According to r2SCAN, Ag<sub>3</sub>La<sub>20</sub>NaS<sub>32</sub>(110) surface (I-4, no. 82) has a surface formation energy of 0.62 J/m^2.
According to r2SCAN, As<sub>2</sub>C<sub>2</sub>TiV<sub>3</sub>(01-12) surface (P3m1, no. 156) has a surface formation energy of 1.94 J/m^2.
According to r2SCAN, Cu<sub>14</sub>InZn(001) surface (P4/mmm, no. 123) has a surface formation energy of 1.35 J/m^2.
At the r2SCAN level, Al<sub>2</sub>C<sub>3</sub>Ti<sub>5</sub> MAX phase(0001) surface shows a surface formation energy of 2.10 J/m^2.